Relaxed structures from a DFT study of a free-standing (110) film of 8 cation layers cut from monoclinic (P21/c) Hf0.5Zr0.5O2; Hf and Zr in alternate planes, with 1 NH3 taken up on each face per 38 Å² cell

They can include metastable forms, forms that only their symmetry keeps from distorting, and reference structures, such as a clean host or a free molecule. Many lattices were held, and may come from another functional. Learned potentials proposed many of the starting structures, and made any amorphous part.

A film (6 H, 8 Hf, 2 N, 32 O and 8 Zr atoms), relaxed in r2SCAN+rVV10:
56
Lattice="5.2694 0 0 -0.8172 7.2492 0 0 0 31.6" pbc="T T F"
H 3.59 4.82 7.009
H 2.627 3.606 7.592
N 3.226 4.385 7.849
H 2.671 5.12 8.359
O 0.508 1.978 9.354
O 3.27 2.018 9.357
O 2.17 6.379 9.443
Zr 4.594 3.68 9.64
O -0.508 5.815 9.76
Hf 4.519 0.372 9.889
O 1.092 4.033 10.698
Zr 1.961 2.194 10.954
Hf 1.13 6.032 11.113
O 3.69 3.51 11.355
O 0.695 0.492 11.454
O 3.331 0.51 11.56
O -0.282 5.489 12.924
O 2.352 5.564 12.863
O 1.952 2.66 13.028
Zr 4.599 0.013 13.208
Hf 3.682 3.859 13.38
O 4.588 2.04 13.641
O 1.101 0.311 14.35
Zr 1.12 5.72 14.636
Hf 1.059 2.304 14.82
O 2.913 6.886 14.993
O 2.464 3.995 15.125
O -0.169 4.06 15.07
O 2.341 1.818 16.489
O 4.972 1.759 16.54
O 1.098 6.19 16.659
Zr 3.74 3.538 16.806
Hf 3.677 0.115 16.996
O 3.728 5.542 17.282
O 0.243 3.814 17.98
Zr 1.114 1.977 18.243
Hf 0.203 5.825 18.429
O 2.877 3.171 18.616
O 5.086 0.331 18.691
O 2.451 0.247 18.754
O 1.473 5.304 20.067
O 4.112 5.322 20.171
O 1.144 2.327 20.281
Zr 2.853 7.055 20.514
Hf 2.841 3.64 20.671
O 3.733 1.82 20.915
Zr 0.287 5.457 21.765
O 0.063 0.048 21.871
Hf 0.21 2.163 21.972
O 1.833 6.699 22.205
O 1.543 3.796 22.272
O 4.288 3.835 22.274
H 2.098 0.741 23.275
N 1.524 1.473 23.763
H 2.114 2.254 24.035
H 1.136 1.036 24.591

A film (6 H, 8 Hf, 2 N, 32 O and 8 Zr atoms), relaxed in r2SCAN+rVV10:
56
Lattice="5.2694 0 0 -0.8172 7.2492 0 0 0 31.7" pbc="T T F"
H 0.545 4.667 6.977
H 1.477 3.569 7.775
N 0.834 4.348 7.894
H 1.337 5.13 8.356
O 3.308 2.105 9.414
O 0.547 1.924 9.527
O 2.105 6.411 9.561
Zr 4.679 3.663 9.748
O -0.574 5.791 9.924
Hf 4.513 0.351 10
O 1.089 4.023 10.862
Zr 1.999 2.194 11.088
Hf 1.123 6.04 11.264
O 3.717 3.483 11.489
O 0.7 0.477 11.591
O 3.344 0.521 11.67
O 2.365 5.572 12.981
O -0.269 5.483 13.06
O 1.96 2.652 13.154
Zr 4.615 0.013 13.336
Hf 3.7 3.849 13.495
O 4.597 2.031 13.781
O 1.117 0.305 14.477
Zr 1.138 5.713 14.769
Hf 1.077 2.298 14.953
O 2.933 6.874 15.124
O 2.481 3.989 15.249
O -0.149 4.052 15.2
O 2.362 1.811 16.618
O 4.994 1.75 16.671
O 1.116 6.186 16.789
Zr 3.761 3.532 16.931
Hf 3.699 0.107 17.127
O 3.748 5.534 17.415
O 0.267 3.807 18.107
Zr 1.138 1.969 18.373
Hf 0.226 5.816 18.562
O 2.902 3.162 18.747
O 5.111 0.322 18.823
O 2.476 0.238 18.887
O 1.496 5.295 20.2
O 4.136 5.313 20.304
O 1.167 2.321 20.412
Zr 2.879 7.045 20.648
Hf 2.865 3.631 20.802
O 3.755 1.811 21.05
Zr 0.31 5.447 21.899
O 0.089 0.04 22.003
Hf 0.235 2.155 22.105
O 1.859 6.688 22.339
O 1.567 3.786 22.405
O 4.312 3.826 22.41
H 2.123 0.733 23.408
N 1.549 1.464 23.895
H 2.139 2.245 24.167
H 1.16 1.028 24.723

A film (6 H, 8 Hf, 2 N, 32 O and 8 Zr atoms), relaxed in r2SCAN+rVV10:
56
Lattice="5.2694 0 0 -0.8172 7.2492 0 0 0 31.4" pbc="T T F"
H 3.727 5.092 7.007
H 2.928 3.665 7.156
N 3.454 4.369 7.665
H 2.453 5.558 8.632
O 0.545 1.98 9.159
O 3.298 1.986 9.166
O 2.199 6.339 9.206
Zr 4.599 3.699 9.345
O -0.487 5.87 9.602
Hf 4.59 0.418 9.695
O 1.101 4.074 10.482
Zr 1.987 2.245 10.726
Hf 1.089 6.028 10.99
O 3.687 3.546 11.125
O 0.7 0.541 11.283
O 3.321 0.466 11.32
O -0.262 5.512 12.695
O 2.361 5.571 12.688
O 1.972 2.665 12.824
Zr 4.597 0.032 13.003
Hf 3.69 3.861 13.142
O 4.598 2.048 13.43
O 1.104 0.317 14.152
Zr 1.136 5.731 14.454
Hf 1.076 2.315 14.612
O -0.154 4.074 14.849
O 2.925 6.907 14.797
O 2.481 4.004 14.919
O 2.356 1.83 16.286
O 4.989 1.777 16.337
O 1.121 6.203 16.466
Zr 3.757 3.556 16.595
Hf 3.697 0.135 16.8
O 3.749 5.56 17.077
O 0.262 3.833 17.772
Zr 1.132 1.997 18.038
Hf 0.219 5.841 18.233
O 2.898 3.188 18.412
O 5.105 0.349 18.49
O 2.469 0.265 18.557
O 1.49 5.319 19.868
O 4.13 5.339 19.97
O 1.16 2.348 20.077
Zr 2.871 7.071 20.315
Hf 2.859 3.657 20.468
O 3.748 1.836 20.718
Zr 0.304 5.473 21.567
O 0.085 0.066 21.667
Hf 0.23 2.18 21.771
O 1.855 6.711 22.007
O 1.562 3.811 22.071
O 4.308 3.851 22.074
H 2.121 0.759 23.075
N 1.547 1.492 23.56
H 2.138 2.276 23.826
H 1.163 1.06 24.393
